Computed values

Boltzmann equation in r2SCAN predicts that BaZn2(PO4)2 (space group P21/c) has an off-diagonal fraction κ$_{OD}$/κ$_L$ at 300 K (BTE, r2SCAN) of 31.39 % and a mean phonon Γ/ω at 300 K (r2SCAN BTE) of 4.65 %.
r2SCAN predicts that Hf2HgN (space group P63/mmc) has an electrical resistivity at 300 K of 19 μΩ·cm.
r2SCAN gives BaCdOTe (space group P4/nmm) a bulk modulus K of 15 GPa.
HSE06 predicts that LiNb$_2$O$_5$ (space group #63) has a formation energy of -2.6 eV/atom.